DFT results

a free-standing wurtzite (P6_3mc) GaN(0001) slab with 10 cation layers (cell: 2×2, cell area: 35 Å², adsorbates per cell: 3 × (F⁻ on positive face + H⁺ on negative face)) was studied in one-shot HSE06 on r²SCAN+rVV10 orbitals and geometries (remark: this method missed its lab check; sensitive to the arrangement of H; the k-mesh can miss a band edge), where its IP (bulk VBM, P⁺ surface) equals 8.37 eV and its IE from the bulk valence band edge (P⁻ face) equals 4.63 eV.

Within HSE06 on r²SCAN+rVV10 geometries, a freestanding (010)-oriented monoclinic HfO2 (P21/c) thin film with a thickness of 6 cation layers (surface excess of 1 O per 26 Å² on each side, as peroxo species) (remark: not checked against measurements; the k-mesh can miss a band edge) is found to have an ionization energy averaged over both surfaces of 9.03 eV, an electron affinity χ (two-surface average) of 3.45 eV and a computed bandgap (counting any surface states) of 5.59 eV.